r²SCAN+rVV10 run on 8-formula-unit perovskite BaTiO3 cell containing 1 Ga in place of Ti and 1 H on interstitial sites, lowest arrangement found, stress-free, space group P1 (remark: not checked against measurements) finished: share of O in the valence band edge = 0.99, share of Ti in the conduction band edge = 0.91, share of O in the conduction band edge = 0.07
r²SCAN+rVV10 run on uncovered amorphous InGaZnO4, band of the antisymmetric deformation of CH3 bonded to Ga (2 modes per cell) at the reacting site after the step AlMe2* → AlMe* + Me* (earlier: AlMe3 monomer dissociates at its bond to Me), 1.2 nm² cell (remark: such values missed their lab check in r2SCAN+rVV10; one small patch, and a learned potential made the glass; the product may have lower forms) finished: harmonic wavenumber of the band's lowest mode = 1440 cm-1, harmonic wavenumber of the band's highest mode = 1447 cm-1
HSE06 on r²SCAN+rVV10 geometries run on Lu:HfO2 in the antipolar Pbca phase, 6.25 cation% Lu, with compensating V_O on 1.56% of O sites, clamped to the polar phase's (001) plane at -2% biaxial strain, in its own lowest orientation, one quasi-random Hf30Lu2O63 cell (remark: not checked against measurements) finished: energy relative to the polar Pca21 film = -51.8 meV per formula unit
binary-encounter-Bethe (BEB) theory on G0W0 levels//ωB97X-D3(BJ) run on gaseous ZnEt(OH), name: ethyl(hydroxo)zinc (remark: not checked against measurements) finished: total electron-impact ionization cross section at 12 eV = 0.329 Å², total electron-impact ionization cross section at 15 eV = 1.38 Å², total electron-impact ionization cross section at 20 eV = 3.60 Å², total electron-impact ionization cross section at 30 eV = 6.94 Å², total electron-impact ionization cross section at 50 eV = 9.95 Å², total electron-impact ionization cross section at 70 eV = 10.8 Å²